Computed values

Within transition-state theory on RPBE//r²SCAN+rVV10, the etch step *TaBr3 + *Br → TaBr4(g) (the Ta is an adatom, and takes Br from the terrace) on Ta(110) with a terrace Br coverage of 3.3 nm⁻² (1.23 nm² cell) (remark: not checked against measurements; a lower path may exist; a structure isn't fully relaxed; its electronic state is in doubt; the products lie above the transition state; the saddle may be that of another motion) is found to have a log10 of the rate constant of crossing the barrier in s⁻¹ (25 °C) of 5.9, a log10 of the rate constant of crossing the barrier in s⁻¹ (250 °C) of 8.9 and a log10 of the rate constant of crossing the barrier in s⁻¹ (600 °C) of 10.5.
The reaction O-H* + YCp3 → O-Y(C5H5)2* + CpH (first ligand exchange) on α-cristobalite SiO2(101) with 4.9 single silanols per nm² (1.63 nm² cell) was studied in transition-state theory on ωB97M-V//r²SCAN+rVV10 (remark: r2SCAN+rVV10 missed its lab check on barriers; the products lie above the transition state), where its log10 of the rate constant of crossing the barrier in s⁻¹ (from the adsorbed state, 100 °C) equals 2.9, its log10 of the rate constant of crossing the barrier in s⁻¹ (from the adsorbed state, 200 °C) equals 5.0, its log10 of the rate constant of crossing the barrier in s⁻¹ (from the adsorbed state, 300 °C) equals 6.4 and its log10 of the rate constant of crossing the barrier in s⁻¹ (from the adsorbed state, 400 °C) equals 7.3.
The reaction H* + H* → H2(g) (recombinative desorption) at neighbouring atoms of two dimers in one row (Ge-H and Ge-H) on Ge(001)-2×1:H with one P substituent at the partner site of the first atom's dimer (no H on P, 2.56 nm² cell) was studied in transition-state theory on HSE06-D3(BJ)//r²SCAN+rVV10 (remark: r2SCAN+rVV10 missed its lab check on barriers), where its log10 of the rate constant of crossing the barrier in s⁻¹ (300 °C) equals -1.4, its log10 of the rate constant of crossing the barrier in s⁻¹ (400 °C) equals 0.8 and its log10 of the rate constant of crossing the barrier in s⁻¹ (500 °C) equals 2.4.
Within transition-state theory on HSE06-D3(BJ)//r²SCAN+rVV10, the reaction Cl* + H* → HCl(g) (recombinative desorption) at neighbouring atoms of two dimers in one row (Si-Cl and Si-H) on otherwise clean Si(001)-(2×1) with the first atom dimerised to one Ga atom (2.36 nm² cell) (remark: r2SCAN+rVV10 missed its lab check on barriers; the products lie above the transition state) is found to have a log10 of the rate constant of crossing the barrier in s⁻¹ (400 °C) of -6.3, a log10 of the rate constant of crossing the barrier in s⁻¹ (600 °C) of -1.8, a log10 of the rate constant of crossing the barrier in s⁻¹ (800 °C) of 1.1 and a log10 of the rate constant of crossing the barrier in s⁻¹ (1000 °C) of 3.1.